{"formula": "SiO2/4H-SiC (polar faces)", "case": "C atom (bonded to 2 H at 1.08 to 1.10 Å and 2 Si at 1.95 to 1.98 Å; bonded to the added H; 0.7 Å into the amorphous SiO2 from the interface at the Si face (0001) of 4H-SiC) at interstitial H (charge +1; 1.1 Å into the amorphous SiO2 from the interface at the Si face (0001) of 4H-SiC) in a stack", "xc": "HSE06", "remark": "one small model of the interface", "ground-state IAO charge of C [e]": -0.80}